First-principles data

Fluorine replacing carbon paired with germanium replacing silicon (F_{C}–Ge_{Si}) in 4H-SiC (4H polytype, charge 0, spin 1/2, on the hexagonal site of Si and the quasi-cubic site of C, about C1 symmetry, nucleus: Si with 4 C at 1.86 to 1.89 Å, 3.33 Å from the atom with the most spin) was studied in r2SCAN on HSE06 geometries (remark: the isotropic part lacks core polarization), where its isotropic hyperfine constant a(²⁹Si) equals -46.4 MHz and its A_dip(²⁹Si) (A∥ = A_iso + 2A_dip) equals -3.58 MHz.